| Crystal | System | Theory | Remark | Result |
|---|---|---|---|---|
| unsupported (010) nanosheet comprising 3 cationic layers of orthorhombic Pca21-ZrO₂ | polar c axis, bare surfaces | r²SCAN+rVV10 | not checked against measurements; it may have no barrier to the lower form; only metastable | mean QTAIM charge of the cations in cation plane 1 from the surface with the higher vacuum level 2.57 e; mean QTAIM charge of the cations in cation plane 2 from the surface with the higher vacuum level 2.66 e; mean QTAIM charge of the cations in cation plane 3 from the surface with the higher vacuum level 2.58 e |
| substrate-free TiO₂ film (tetragonal rutile, P42/mnm) with (110) orientation and 4 layers of cations | 2 added O per 38 Å² on each face, bound as peroxide, 2×1 supercell | r²SCAN+rVV10 | not checked against measurements | average cation Bader charge in cation layer 1 from the surface (averaged over both surfaces) 2.29 e; average cation Bader charge in cation layer 2 from the surface (averaged over both surfaces) 2.36 e |
| free-standing (101) slab of tetragonal (P42/nmc) HfO₂ with 8 cation layers | planes indexed in a 3.6 Å × 3.6 Å × 5.2 Å cell, no surface passivation, after in-plane cell relaxation, using pre-relaxation areas | r²SCAN+rVV10 | not checked against measurements; the film left that phase as it relaxed, and what it became depends on the search | average cation Bader charge in cation layer 1 from the surface (averaged over both surfaces) 2.64 e; average cation Bader charge in cation layer 2 from the surface (averaged over both surfaces) 2.64 e; average cation Bader charge in cation layer 3 from the surface (averaged over both surfaces) 2.64 e; average cation Bader charge in cation layer 4 from the surface (averaged over both surfaces) 2.64 e |
| a free-standing (10-10) film of 12 cation layers cut from α (corundum, R-3c) Al2O3 | indexed on a 4.8 × 4.8 × 13.0 Å cell, with 3 NH3 taken up on each face per 62 Å² cell | r²SCAN+rVV10 | not checked against measurements | average cation Bader charge in cation layer 1 from the surface (averaged over both surfaces) 2.49 e; average cation Bader charge in cation layer 2 from the surface (averaged over both surfaces) 2.51 e; average cation Bader charge in cation layer 3 from the surface (averaged over both surfaces) 2.52 e; average cation Bader charge in cation layer 4 from the surface (averaged over both surfaces) 2.52 e; average cation Bader charge in cation layer 5 from the surface (averaged over both surfaces) 2.52 e; average cation Bader charge in cation layer 6 from the surface (averaged over both surfaces) 2.52 e |
| unsupported (100) nanosheet of 4 cation layers taken from cubic rock-salt GaN (Fm-3m) | clean surface | r²SCAN+rVV10 | not checked against measurements | average cation Bader charge in cation layer 1 from the surface (averaged over both surfaces) 1.67 e; average cation Bader charge in cation layer 2 from the surface (averaged over both surfaces) 1.71 e |
| unsupported (110) nanosheet of 9 cation layers taken from cubic rock-salt MgO (Fm-3m) | clean surface | r²SCAN+rVV10 | not checked against measurements | average cation Bader charge in cation layer 1 from the surface (averaged over both surfaces) 1.65 e; average cation Bader charge in cation layer 2 from the surface (averaged over both surfaces) 1.66 e; average cation Bader charge in cation layer 3 from the surface (averaged over both surfaces) 1.67 e; average cation Bader charge in cation layer 4 from the surface (averaged over both surfaces) 1.67 e; average cation Bader charge in cation layer 5 from the surface (averaged over both surfaces) 1.67 e |
| unsupported w-AlN(0001) film (P6_3mc, 6 cation layers) | 2×2 lateral supercell (A = 33 Å²), F⁻ anions added on the positive polar face and H⁺ cations on the negative one, 2 per face | r²SCAN+rVV10 | not checked against measurements | avg. cation Bader charge, cation layer no. 1 from positive polar face 2.42 e; avg. cation Bader charge, cation layer no. 2 from positive polar face 2.42 e; avg. cation Bader charge, cation layer no. 3 from positive polar face 2.42 e; avg. cation Bader charge, cation layer no. 4 from positive polar face 2.42 e; avg. cation Bader charge, cation layer no. 5 from positive polar face 2.42 e; avg. cation Bader charge, cation layer no. 6 from positive polar face 2.41 e |
| freestanding (011)-oriented monoclinic Hf₀.₅Zr₀.₅O₂ (P21/c) thin film with a thickness of 16 cation layers | layered order with Hf and Zr each on every other plane, no surface passivation | r²SCAN+rVV10 | not checked against measurements | mean QTAIM charge of the cations in cation plane 1 from the surface with the higher vacuum level 2.59 e; mean QTAIM charge of the cations in cation plane 2 from the surface with the higher vacuum level 2.65 e; mean QTAIM charge of the cations in cation plane 3 from the surface with the higher vacuum level 2.66 e; mean QTAIM charge of the cations in cation plane 4 from the surface with the higher vacuum level 2.66 e; mean QTAIM charge of the cations in cation plane 5 from the surface with the higher vacuum level 2.66 e; mean QTAIM charge of the cations in cation plane 6 from the surface with the higher vacuum level 2.66 e |
| unsupported w-ZnO(0001) film (P6_3mc, 2 cation layers) | 2×2 lateral supercell (A = 36 Å²), F⁻ anions added on the positive polar face and H⁺ cations on the negative one, 2 per face | r²SCAN+rVV10 | not checked against measurements | avg. cation Bader charge, cation layer no. 1 from positive polar face 1.32 e; avg. cation Bader charge, cation layer no. 2 from positive polar face 1.26 e |
| β-Ga₂O₃(010) slab in vacuum (10 cation layers, bulk space group C2/m) | orientation referred to a 12.2 Å × 3.0 Å × 5.8 Å cell, in-plane strain εxx = εyy = -2%, uncovered faces | r²SCAN+rVV10 | not checked against measurements | average cation Bader charge in cation layer 1 from the surface (averaged over both surfaces) 1.88 e; average cation Bader charge in cation layer 2 from the surface (averaged over both surfaces) 1.91 e; average cation Bader charge in cation layer 3 from the surface (averaged over both surfaces) 1.96 e; average cation Bader charge in cation layer 4 from the surface (averaged over both surfaces) 1.96 e; average cation Bader charge in cation layer 5 from the surface (averaged over both surfaces) 1.96 e |